r²SCAN+rVV10 gives a short-circuited TiN(111)/ZrO2(001)/TiN(111) capacitor with a polar Pca2_1 film and Ti-terminated electrodes (8 cation planes thick, rock-salt TiN strained to fit the film, abrupt single-domain model, polarization counted from cubic fluorite, with 1/2 N added for each outermost cation at its top interface, at the top electrode) (remark: this method missed its lab check; a band edge is near the Fermi level in r2SCAN+rVV10, so carriers may spill into the film; includes any change in the interface's bonding) a λ_eff of the electrode/film interface of 0.040 Å.